Calculated properties

With PBE, we obtain for NbN on nitride planes Al·Al·Al·Al·Al·Al·Al on GaN at +0% strain, In in channel plane 4 (remark: planes in order from the GaN) a mean height of the potential barrier of 1.61 eV, a smallest buckling of any nitride plane of 0.58 Å and a 2DEG depth z_2DEG of 7.91 Å. With GGA-PBEsol, we obtain for the −2.4%-strained AlN/GaN heterojunction with Zr on its 13 ML barrier and In incorporated in channel monolayer 2 (remark: planes in order from the GaN) a mean height of the potential barrier of 1.61 eV, a smallest buckling of any nitride plane of 0.59 Å, a 2DEG depth z_2DEG of 3.54 Å and a sub-band separation of 1.11 eV.